First-principles data

Q: What does r2SCAN+D3(BJ)-ATM give for the point defect Ir_Al (next to 1 N) in rhombohedral Al6C3N2 (R-3m) (sublattice concentration 1/24) (remark: doubtful: the moment doesn't fit the electron count, so bands are partly filled on this k-mesh)?
A: The total spin magnetic moment of the cell is 0.995 Bohr magnetons and the maximum local spin moment is 0.312 Bohr magnetons.

Q: What does EAM (force field) give for ZrPd6Au2 (C2/m)?
A: The lowest zone-centre optic mode frequency (negative when imaginary) is 57.44 cm-1.

Q: What does r2SCAN+rVV10 give for the point defect Sn_In in orthorhombic Mg8Ag2In (Imm2) (sublattice concentration 1/4)?
A: The density of states N(E) averaged over approximately EF ± 0.4 eV is 0.301 states/eV per atom.

Q: What does AM05 give for FeTi2Si2 (C2/m) (remark: doubtful: the average over energy may be far from the value at the Fermi level itself, and can even change the other way)?
A: The density of states N(E) averaged over approximately EF ± 0.4 eV is 0.688 states/eV per atom.

Q: What does hybrid DFT (HSE06) give for Ba2MgF6 (P-3m1)?
A: The calculated maximum gap around the Fermi energy is 9.574 eV and the calculated HOMO-LUMO gap is 9.574 eV.

Task: estimate the r2SCAN+rVV10 result for the neutral point defect V_Fe in cubic TaRuFeAl (F-43m) (calculated in a cell of 32 atoms) (remark: doubtful: the moment doesn't fit the electron count, so bands are partly filled on this k-mesh).
Answer: total spin magnetic moment of the cell 1.629 Bohr magnetons and maximum local spin moment 0.907 Bohr magnetons

Task: estimate the HSEsol result for the (100) surface of Sc6CN2 (C2/m) (6.9 Å film).
Answer: density of states N(E) averaged over approximately EF ± 0.2 eV 0.569 states/eV per atom

Q: What does PBEsol+D3(BJ) give for CdHgMgO3 (Cc)?
A: The heat of formation is -1.41 eV atom⁻¹.

Q: What does SOGGA11 give for the neutral point defect Te_Se (site 3 of 3) in trigonal TiMoSe3Te (P3m1) (pure-element reservoirs, 24-atom supercell) (remark: doubtful: it includes the strain energy of another functional's geometry)?
A: The E_f is 0.50 eV.

Task: estimate the DFT (r2SCAN) result for orthorhombic Cd2HgS3(010) (Cmc2_1) (d_slab = 3.6 Å).
Answer: electron affinity χ 3.88 eV

Q: What does DFT (r2SCAN) give for the point defect I_Te (site 1 of 2) in monoclinic Cd7S2Se3Te2 (Cm) (sublattice concentration 1/6)?
A: The energy of substitution is 0.54 eV.

Q: What does GAM give for a (110) slab of CaZnIn4 (about 13 Å thick, orientation given in the ordered crystal's axes, with magnesium in place of the outermost calcium)?
A: The calculated bandgap energy is 0.00 eV.

Q: What does hybrid DFT (HSE06) give for the (101) surface of Sc2ZrCo3 (P4/mmm) (11.8 Å film)?
A: The calculated bandgap energy is 0.00 eV.

Task: estimate the SOGGA result for the point defect N_O (site 1 of 3) in tetragonal AlHfNbO6 (P4_2nm) (8.33% N doping) (remark: doubtful).
Answer: calculated maximum gap around the Fermi energy 1.209 eV

Task: estimate the r2SCAN+D3(BJ)-ATM+SOC result for the point defect Sb_As (site 1 of 4) in anorpiment (As2S3) (sublattice concentration 1/16) (remark: doubtful: the cell isn't fully relaxed).
Answer: energy of substitution -0.26 eV

Task: estimate the DFT (r2SCAN) result for S substituting for As (site 2 of 2) in In4As3Sb (Pmm2) (1 in 12).
Answer: cell parameter a 4.413 Å, b 8.807 Å, unit-cell edge length c 6.222 Å, mean distance between the dopant and its 4 nearest neighbours 2.681 Å and volume change per atom 0.241 %

Task: estimate the hybrid DFT (HSE06) result for hexagonal MoPt3Pd3(0001) (P6_3/m) (d_slab = 6.7 Å).
Answer: calculated bandgap energy 0.00 eV

Task: estimate the DFT (PBEsol) result for orthorhombic TaMoSi(100) (Pnma) (d_slab = 10.2 Å).
Answer: γ_surf 3.31 J m⁻²

Q: What does DFT (PBEsol) give for the neutral point defect V_Te (site 5 of 6) in rhombohedral Cd7STe6 (R3m) (pure-element reservoirs, 42-atom supercell)?
A: The E_f is 2.48 eV.

Task: estimate the DFT (PBEsol) result for monoclinic V3WCr(110) (C2/m) (d_slab = 8.7 Å).
Answer: work function 3.94 eV

Task: estimate the hybrid DFT (HSE06) result for monoclinic Ni2Cu3AlIn4 (Cm).
Answer: calculated bandgap energy 0.00 eV

Q: What does hybrid DFT (HSE06) give for a neutral O vacancy in HgMnO3 (R-3) (40-atom cell)?
A: The calculated maximum gap around the Fermi energy is 1.339 eV, the calculated HOMO-LUMO gap is 1.339 eV, the total spin magnetic moment of the cell is 0.000 Bohr magnetons and the maximum local spin moment is 2.870 Bohr magnetons.

Task: estimate the MEAM (force field) result for rhombohedral Mn2Fe2Co (R-3m).
Answer: bulk modulus 166 GPa

Q: What does r2SCAN+SOC give for triclinic RbSbS2(010) (P-1) (d_slab = 9.2 Å) (remark: doubtful: it includes the strain energy of another functional's geometry)?
A: The γ_surf is 0.27 J m⁻².